* MoAl [P4/nmm, #129]: r²SCAN cell length a 3.215 angstrom, length of lattice vector c 5.895 angstrom, crystal density 6.699 g cm⁻³, mean nearest-neighbor separation 2.687 angstrom, mean interatomic distance between molybdenum and its 14 nearest neighbouring atoms 2.879 angstrom
* NiAg4Al5 [Pm, #6], Si dopant on an Al site (site 1 of 5), 1 out of 20: r²SCAN cell length a 2.903 angstrom, unit cell dimension b 4.251 angstrom, length of lattice vector c 12.66 angstrom, average bond length at the dopant site (12 nearest neighbors) 2.842 angstrom, change in cell volume per atom -0.034 %
* MgCdSSe [P4/mmm, #123], Zn dopant on a Mg site, 1 out of 8: GGA-PBEsol cell length a 3.872 angstrom, length of lattice vector c 5.399 angstrom, change in cell volume per atom 0.450 %
* Ta4WTe10 [Cm, #8], Br dopant on a Te site (site 5 of 10), 1 out of 30: r²SCAN+rVV10 cell length a 6.318 angstrom, unit cell dimension b 3.648 angstrom, length of lattice vector c 35.02 angstrom, average bond length at the dopant site (3 nearest neighbors) 2.690 angstrom, change in cell volume per atom -0.441 %
* beta-GaTe, Si dopant on a Te site, 6.25% Si doping: r²SCAN+D3(BJ) cell length a 4.074 angstrom, length of lattice vector c 16.68 angstrom, average bond length at the dopant site (3 nearest neighbors) 2.360 angstrom, change in cell volume per atom -1.669 %
* BaSc2ZrO6 [Pmn21], La substituting for Ba, 1 in 4: r²SCAN cell length a 7.932 angstrom, unit cell dimension b 5.806 angstrom, length of lattice vector c 5.570 angstrom, average bond length at the dopant site (8 nearest neighbors) 2.610 angstrom, change in cell volume per atom -0.849 %
* Mo3VS5Se3 [P3m1]: r²SCAN+D3(BJ) cell length a 3.220 angstrom, length of lattice vector c 25.02 angstrom
* ordered Sn0.125Si0.875 [I-42m, #121]: r²SCAN cell length a 5.581 angstrom, length of lattice vector c 11.12 angstrom
* NbIrB3 [Cmcm, #63]: r²SCAN cell length a 3.314 angstrom, unit cell dimension b 18.31 angstrom, length of lattice vector c 3.168 angstrom, crystal density 10.97 g cm⁻³, mean nearest-neighbor separation 2.024 angstrom, shortest interatomic contact 1.812 angstrom
* Cr4ZnC2P [P-6m2, #187], Al dopant on a Zn site, 1 out of 4: r²SCAN (remark: doubtful) cell length a 2.936 angstrom, length of lattice vector c 11.82 angstrom, average bond length at the dopant site (12 nearest neighbors) 2.822 angstrom, change in cell volume per atom 3.756 %
* L10 MnPd, vanadium dopant on a Pd site, 1 out of 16: r²SCAN cell length a 2.902 angstrom, length of lattice vector c 3.544 angstrom, average bond length at the dopant site (12 nearest neighbors) 2.788 angstrom, change in cell volume per atom 0.299 %
* A15 V3Sn [Pm-3n, #223], Mo dopant on a Sn site, 1 out of 8: r²SCAN cell length a 4.919 angstrom, average bond length at the dopant site (12 nearest neighbors) 2.693 angstrom, change in cell volume per atom -0.954 %
* Ti4MnAu3 [P4/mmm], Zr substituting for Ti (13-fold site), 12.5% Zr: r²SCAN cell length a 3.010 angstrom, length of lattice vector c 14.45 angstrom, average bond length at the dopant site (13 nearest neighbors) 2.880 angstrom, change in cell volume per atom 2.564 %
* TiSiC2 [P6_3mc, #186], vanadium dopant on a Ti site, 1 out of 8: r²SCAN cell length a 3.173 angstrom, length of lattice vector c 10.65 angstrom, average bond length at the dopant site (4 nearest neighbors) 1.936 angstrom, change in cell volume per atom -0.913 %
* Y5InTe4, (001) film, about 9 Å thick (on the ordered crystal's own axes): GGA-PBEsol cell length a 9.648 angstrom, mean nearest-neighbor separation 2.967 angstrom, out-of-plane distance between the outermost atoms 6.434 angstrom
* RhSbS [P2_13, #198], Cl dopant on a S site, 25% Cl doping: r²SCAN cell length a 6.123 angstrom, average bond length at the dopant site (4 nearest neighbors) 2.608 angstrom, change in cell volume per atom 2.762 %